Formula; Space group; Functional; Result
Sc₃NiGe₃; C2/m; DFT (r2SCAN); "Sc-3d N(EF) per eV per Sc atom 0.60; Ni-3d N(EF) per eV per Ni atom 0.43; Ge-4s N(EF) per eV per Ge atom 0.009; Ge-4p N(EF) per eV per Ge atom 0.21"
LaRh₂Ge; Cmcm; DFT (r2SCAN); "La-5d N(EF) per eV per La atom 0.37; La-4f N(EF) per eV per La atom 0.052; Rh-4d N(EF) per eV per Rh atom 0.39; Ge-4s N(EF) per eV per Ge atom 0.062; Ge-4p N(EF) per eV per Ge atom 0.23"
Ti₂Zn₅Sn; Pbam; DFT (r2SCAN); "Ti-3d N(EF) per eV per Ti atom 1.24; Zn-3d N(EF) per eV per Zn atom 0.010; Sn-5s N(EF) per eV per Sn atom 0.004; Sn-5p N(EF) per eV per Sn atom 0.11"
LaPdPt₂Ga₂; P3̄m1; DFT (r2SCAN); "La-5d N(EF) per eV per La atom 0.46; La-4f N(EF) per eV per La atom 0.068; Pd-4d N(EF) per eV per Pd atom 0.18; Pt-5d N(EF) per eV per Pt atom 0.16; Ga-4s N(EF) per eV per Ga atom 0.047; Ga-4p N(EF) per eV per Ga atom 0.40"
LaZn₂Ge₂; I4/mmm; DFT (r2SCAN); "La-5d N(EF) per eV per La atom 0.30; La-4f N(EF) per eV per La atom 0.13; Zn-3d N(EF) per eV per Zn atom 0.012; Ge-4s N(EF) per eV per Ge atom 0.051; Ge-4p N(EF) per eV per Ge atom 0.32"
Ni₄PtAl; C2/m; DFT (r2SCAN); "Ni-3d N(EF) per eV per Ni atom 1.07; Pt-5d N(EF) per eV per Pt atom 0.47; Al-3p N(EF) per eV per Al atom 0.19"
La₂Pd₄SbAs₃; P4̄m2; DFT (r2SCAN); As-4p N(EF) per eV per As atom 0.44
Ag₅OF₅; C2/m; DFT (r2SCAN); "Ag-4d N(EF) per eV per Ag atom 0.36; O-2p N(EF) per eV per O atom 0.79; F-2p N(EF) per eV per F atom 0.10"
ordered Zr₂.₅Ti₂.₅Sn₃; Amm2; DFT (r2SCAN); "Zr-4d N(EF) per eV per Zr atom 0.63; Ti-3d N(EF) per eV per Ti atom 1.09; Sn-5s N(EF) per eV per Sn atom 0.004; Sn-5p N(EF) per eV per Sn atom 0.066"
HfCu₂Au₈; C2/m; DFT (r2SCAN); "Hf-5d N(EF) per eV per Hf atom 0.71; Cu-3d N(EF) per eV per Cu atom 0.090; Au-5d N(EF) per eV per Au atom 0.059"
ScRhGaAl4; P4/mmm; DFT (r2SCAN); "Sc-3d N(EF) per eV per Sc atom 0.58; Rh-4d N(EF) per eV per Rh atom 0.25; Ga-4s N(EF) per eV per Ga atom 0.008; Ga-4p N(EF) per eV per Ga atom 0.16; Al-3p N(EF) per eV per Al atom 0.19"
YMgIr; Pnma; DFT (r2SCAN); "Y-4d N(EF) per eV per Y atom 0.52; Ir-5d N(EF) per eV per Ir atom 0.23"
Tm₂Co₂Al; Immm; DFT (r2SCAN); "Tm-5d N(EF) per eV per Tm atom 0.57; Co-3d N(EF) per eV per Co atom 0.75; Al-3p N(EF) per eV per Al atom 0.57"
Sc₄Ni₃Cu; P4/mmm; DFT (r2SCAN); "Sc-3d N(EF) per eV per Sc atom 0.57; Ni-3d N(EF) per eV per Ni atom 0.39; Cu-3d N(EF) per eV per Cu atom 0.11"
SrAuInGa₂; Imm2; DFT (r2SCAN); "Sr-4d N(EF) per eV per Sr atom 0.31; Au-5d N(EF) per eV per Au atom 0.078; In-5s N(EF) per eV per In atom 0.071; In-5p N(EF) per eV per In atom 0.29; Ga-4s N(EF) per eV per Ga atom 0.056; Ga-4p N(EF) per eV per Ga atom 0.32"
CaSc₃Cu₈; P3m1; DFT (r2SCAN); "Ca-3d N(EF) per eV per Ca atom 0.51; Sc-3d N(EF) per eV per Sc atom 1.10; Cu-3d N(EF) per eV per Cu atom 0.13"